According to PBEsol ΔSCF on HSE06 geometries, an O atom (bonded to 2 Si at 1.61 to 1.62 Å with an angle of 138°; 2.0 Å from the defect's centre; 3.5 Å into the amorphous SiO2 from the interface) at a Si dangling bond (backed by three O) with added F (charge 0; 2.6 Å into the amorphous SiO2 from the interface) in a stack of Si(001) with an overlayer of SiO2 (model 4) (remark: atoms' shifts narrowly missed their lab check; one small model of the interface) has an O 1s core-level shift with respect to the mean binding energy in the interior of a-SiO2 without the defect of -0.06 eV, an O 1s ΔBE (initial-state part, ref. mean BE inside a-SiO2 without the defect) of 0.03 eV and a total minus initial-state O 1s BE shift, both measured from the mean line inside the amorphous SiO2 with the defect absent of -0.09 eV.
At the r2SCAN ΔSCF level, an O atom (of a hydroxyl; neighbours Zn at 1.99 Å (which has 4 O), Zn at 2.00 Å (5 O), Zn at 2.07 Å (5 O); H at 1.008 Å; 1.01 Å from the defect) at interstitial H (charge +1; as a hydroxyl; nearest metals Zn at 2.4 Å, Zn at 2.5 Å, Zn at 2.5 Å, Zn at 2.6 Å and Zn at 2.8 Å) in amorphous gallium-zinc oxide (1:5 Ga:Zn) (remark: a learned potential made the glass; includes a lasting rearrangement of the glass; without the cell's charged background, about 0.2 eV higher per unit of positive charge) shows a ΔE_B(O 1s) with respect to the pristine-film O average of 0.54 eV.
According to HSE06 ΔSCF on r2SCAN geometries, a pair made of silicon on the lanthanum site and the oxygen vacancy in hexagonal lanthanum sesquioxide (space group P-3m1) (charge +3, on the O site with 6 La at 2.73 Å and the O site with 4 La at 2.37 to 2.45 Å, atom: O with 1 Si at 1.66 Å and 3 La at 2.57 to 3.16 Å, 1.7 Å from the defect) (remark: such values missed their lab check) has an O 1s binding energy shift with respect to the corresponding site in the pristine bulk of 1.40 eV and a ΔE_B(O 1s) relative to the perfect-crystal O site average of 1.53 eV.
According to HSE06 ΔSCF on r2SCAN geometries, a pair made of aluminum on the zirconium site and lanthanum on the zirconium site in hafnium zirconate (HfZrO4) (space group Pc) (polar orthorhombic phase, Hf and Zr in alternate (001) planes, charge -2, atom: O with 1 Al at 1.85 Å, 1 Hf at 2.03 Å and 1 La at 2.30 Å, 1.8 Å from the defect) (remark: such values missed their lab check) has an O 1s binding energy shift with respect to the corresponding site in the pristine bulk of -0.58 eV and a ΔE_B(O 1s) relative to the perfect-crystal O site average of -0.82 eV.
According to r2SCAN ΔSCF on HSE06 geometries, an O atom (bonded to 4 Hf at 2.02 to 2.80 Å; 6.0 Å from the defect's centre; 5.5 Å into the amorphous HfO2 from the interface) at an O vacancy (charge -2; 0.5 Å into the amorphous HfO2 from the interface) in a stack of amorphous HfO2 on an amorphous Al2O3 substrate (remark: atoms' shifts narrowly missed their lab check; one small model of the interface; includes a wider rearrangement of the stack) has an O 1s core-level shift relative to the same atom in the defect-free structure of -0.50 eV.
At the r2SCAN ΔSCF on r2SCAN+rVV10 geometries level, an O atom (bonded to H and C, and to Si of the surface) of intact adsorbed EtOH on clean (11-20) surface of the 4H polytype of SiC (coverage 0.93 per nm²) (remark: not checked against measurements; at best metastable, as a reacted form is lower) shows an O 1s core-electron binding-energy shift with respect to O bonded to H and C in gaseous C2H5OH of 0.38 eV, an initial-state part of the O 1s shift (relative to O bonded to H and C in gaseous EtOH) of 3.03 eV and a final-state (screening) part of the O 1s shift (relative to O bonded to H and C in gaseous EtOH) of -2.65 eV.
According to HSE06 ΔSCF on r2SCAN geometries, an O atom (neighbours Ga at 1.82 Å (which has 4 O), Ga at 1.86 Å (5 O), Ga at 2.10 Å (5 O); 2.21 Å from the defect) at an O vacancy (charge +2; the missing O was bonded to 3 Ga; nearest metals Ga at 2.0 Å, Ga at 2.0 Å, Ga at 2.3 Å, Ga at 2.8 Å and Ga at 3.0 Å) in amorphous In-Ga oxide (In:Ga = 1:5) (remark: not checked against measurements; a learned potential made the glass; without the cell's charged background, about 0.2 eV higher per unit of positive charge) has a ΔE_B(O 1s) with respect to the pristine-film O average of 0.49 eV.
According to r2SCAN ΔSCF, a hydroxyl's O at interstitial H (charge +1) in amorphous indium gallium zinc oxide with an atomic ratio of In:Ga:Zn = 2:1:1 (remark: a learned potential made the glass; without the cell's charged background, about 0.2 eV higher per unit of positive charge; some sites aren't minima in HSE06; some sites include a lasting rearrangement of the glass) has a site-averaged O 1s CLS (33 sites, site BE minus mean O BE in the defect-free film) of 1.61 eV, a ΔBE(O 1s) relative to the O mean in the defect-free film (min of 33 sites) of 0.73 eV, an O 1s core-level binding energy shift relative to the O average in the defect-free film (maximum over 33 sites) of 2.35 eV, an O 1s core-level binding energy shift relative to the O average in the defect-free film, averaged over the 7 sites bonded to 2 In and 1 Zn of 1.49 eV and an average O 1s binding energy shift of the 8 O atoms coordinated by 3 In, with respect to the O average in the defect-free film of 1.69 eV.